First-principles data

compound, symmetry, case, functional, result
MoRuIrO6, P3m1, "neutral H interstitial, 36-atom cell", MS-PBEl, N(E) within ~0.4 eV of EF 0.221 states/eV per atom; spin polarization near EF -0.63 %; total spin moment ms of the cell 7.801 μ_B; max. atomic spin moment ms 1.738 μ_B
Mo₃TiSe₈, "P6̄m2, no. 187", -, LDA, N(E) within ~0.4 eV of EF 0.179 states/eV per atom